Computed values

According to r²SCAN, Cu2FeGeS4 (space group Pmn21, No. 31) has a density of 4.31 g/cc, an E_hull (compound itself excluded from the hull) of 9 meV/atom and a cohesive energy per atom of 3.98 eV/atom. Measurements on Cu2FeGeS4 (tetragonal, I-42m) find a density of 4.25 g/cm³ (experimental density).
According to r²SCAN, CGa2Mn6 (space group Fm-3m, No. 225) has a density of 6.80 g/cc, an E_hull (compound itself excluded from the hull) of 6 meV/atom, a cohesive energy per atom of 3.79 eV/atom and a N(EF) of 0.29 per eV per atom.
At the r²SCAN level, Co5Ru3 (space group Cmmm) shows a density of 10.16 g/cc, an E_hull (compound itself excluded from the hull) of 210 meV/atom, a cohesive energy per atom of 5.11 eV/atom and a N(EF) of 1.03 per eV per atom.
At the r²SCAN level, InN3Ti4 (space group P63/mmc, No. 194) shows a density of 6.12 g/cc, an E_hull (compound itself excluded from the hull) of -14 meV/atom, a cohesive energy per atom of 6.03 eV/atom and a N(EF) of 0.23 per eV per atom.
At the r²SCAN level, Co5Ru2Si (space group Pbam) shows a density of 9.24 g/cc, an E_hull (compound itself excluded from the hull) of 170 meV/atom, a cohesive energy per atom of 5.11 eV/atom and a N(EF) of 0.60 per eV per atom.
According to PBEsol, CaIn4Ni (space group Cmcm, No. 63) has a density of 7.07 g/cc, an E_hull (compound itself excluded from the hull) of -3 meV/atom and a N(EF) of 0.35 per eV per atom.
According to r²SCAN+rVV10, chalcopyrite ZnGeSb2 (space group I-42d) has a density of 5.65 g/cc, an E_hull (compound itself excluded from the hull) of 15 meV/atom and a cohesive energy per atom of 2.86 eV/atom.
According to r²SCAN, AuCa2Rh3 (space group R-3m, No. 166) has a density of 8.83 g/cc, an E_hull (compound itself excluded from the hull) of 1 meV/atom, a cohesive energy per atom of 4.51 eV/atom and a N(EF) of 0.59 per eV per atom.
At the r²SCAN level, Ba3O9Tm4 (space group R3, No. 146) shows a density of 7.86 g/cc and an E_hull (compound itself excluded from the hull) of -6 meV/atom.
At the r²SCAN level, BGd3O9W (space group P63, No. 173) shows a density of 7.84 g/cc, an E_hull (compound itself excluded from the hull) of -4 meV/atom and a cohesive energy per atom of 6.97 eV/atom.
According to r²SCAN+rVV10, Ga4Se7Sr (space group Pmn21, No. 31) has a density of 4.87 g/cc, an E_hull (compound itself excluded from the hull) of 40 meV/atom and a cohesive energy per atom of 3.70 eV/atom.
At the r²SCAN+rVV10 level, Mg2P2Zn (space group P3m1, No. 156) shows a density of 3.22 g/cc, an E_hull (compound itself excluded from the hull) of 12 meV/atom and a cohesive energy per atom of 3.12 eV/atom.
At the r²SCAN+rVV10 level, Th7Te12 (space group P-6) shows a density of 8.86 g/cc, an E_hull (compound itself excluded from the hull) of -44 meV/atom, a cohesive energy per atom of 5.38 eV/atom and a N(EF) of 0.28 per eV per atom.
According to r²SCAN, AgZn2InTe4 (space group I-4) has a density of 5.76 g/cc, an E_hull (compound itself excluded from the hull) of 8 meV/atom and a cohesive energy per atom of 2.62 eV/atom.
At the rev-vdW-DF2 level, CN2OSr2 (space group R-3m, No. 166) shows a density of 3.81 g/cc and an E_hull (compound itself excluded from the hull) of 24 meV/atom.
At the r²SCAN+rVV10 level, Pb3CdSe4 (space group Cmmm) shows a density of 7.95 g/cc, an E_hull (compound itself excluded from the hull) of 38 meV/atom and a cohesive energy per atom of 3.31 eV/atom.
According to r²SCAN+U+rVV10, Co3Li4O16Sb2Sn3 (space group Cm, No. 8) has a density of 5.69 g/cc and an E_hull (compound itself excluded from the hull) of 36 meV/atom.
At the r²SCAN level, cubic AlF6K2Li (space group Fm-3m, No. 225) shows a density of 3.15 g/cc, an E_hull (compound itself excluded from the hull) of -34 meV/atom and a cohesive energy per atom of 4.71 eV/atom. Measurements on AlF6K2Li (high-temperature form, P3m1) find a density of 2.996 g/cm³ (single crystal, directly measured density).
According to r²SCAN, BiRhSr (space group P21/c, No. 14) has a density of 7.99 g/cc, an E_hull (compound itself excluded from the hull) of 46 meV/atom, a cohesive energy per atom of 3.80 eV/atom and a N(EF) of 0.26 per eV per atom.
According to r²SCAN, ordered Cd0.8Zn0.2Se (space group R3m, No. 160) has a density of 5.48 g/cc, an E_hull (compound itself excluded from the hull) of 18 meV/atom and a cohesive energy per atom of 2.60 eV/atom.
According to r²SCAN, Au4Pd2Y (space group I4/mmm, No. 139) has a density of 14.04 g/cc, an E_hull (compound itself excluded from the hull) of 38 meV/atom, a cohesive energy per atom of 4.22 eV/atom and a N(EF) of 0.44 per eV per atom.
According to r²SCAN+rVV10, orthorhombic magnesium germanium nitride (space group Pna21, No. 33) has a density of 4.44 g/cc, an E_hull (compound itself excluded from the hull) of -258 meV/atom and a cohesive energy per atom of 4.66 eV/atom. In the lab, it shows a density of 4.41 g/cm³ (X-ray density, X-ray powder diffraction).
At the r²SCAN+U level, F6MoY (space group R-3, No. 148) shows a density of 3.47 g/cc and an E_hull (compound itself excluded from the hull) of 53 meV/atom.
At the r²SCAN level, YAP (yttrium monoaluminate) shows a density of 5.35 g/cc, an E_hull (compound itself excluded from the hull) of -2 meV/atom and a cohesive energy per atom of 6.89 eV/atom. In experiments on it, the density is 5.35 g/cm³ (orthorhombic perovskite).
According to r²SCAN, B2Ir3 (space group Fdd2, No. 43) has a density of 16.73 g/cc, an E_hull (compound itself excluded from the hull) of 31 meV/atom, a cohesive energy per atom of 6.96 eV/atom and a N(EF) of 0.57 per eV per atom.
According to r²SCAN, Pb(OH)Cl (space group Pnma) has a density of 6.12 g/cc, an E_hull (compound itself excluded from the hull) of -24 meV/atom and a cohesive energy per atom of 3.61 eV/atom. In experiments on it, the density is 6.24 g/cm³ (laurionite).
At the r²SCAN level, Mg2In2Se4S (space group P-3m1) shows a density of 4.53 g/cc, an E_hull (compound itself excluded from the hull) of 40 meV/atom and a cohesive energy per atom of 3.42 eV/atom.
At the r²SCAN+rVV10 level, Co2Fe5 (space group R-3m, No. 166) shows a density of 8.30 g/cc, an E_hull (compound itself excluded from the hull) of -1 meV/atom, a cohesive energy per atom of 5.08 eV/atom and a N(EF) of 0.29 per eV per atom.
At the r²SCAN+rVV10 level, In2S4Te (space group I4/m, No. 87) shows a density of 4.51 g/cc, an E_hull (compound itself excluded from the hull) of 48 meV/atom and a cohesive energy per atom of 3.38 eV/atom.
At the r²SCAN+rVV10 level, ordered MgSnSb0.5P1.5 (space group C2, No. 5) shows a density of 3.87 g/cc, an E_hull (compound itself excluded from the hull) of 55 meV/atom and a cohesive energy per atom of 3.33 eV/atom.
According to r²SCAN, O4PtTe (space group P42/m, No. 84) has a density of 6.69 g/cc, an E_hull (compound itself excluded from the hull) of 288 meV/atom and a cohesive energy per atom of 3.77 eV/atom.
At the r²SCAN+U level, grattarolaite (Fe3O7P) shows a density of 4.03 g/cc and an E_hull (compound itself excluded from the hull) of 6 meV/atom. In the lab, it shows a density of 4.06 g/cm³ (single crystal, 298 K, X-ray diffraction).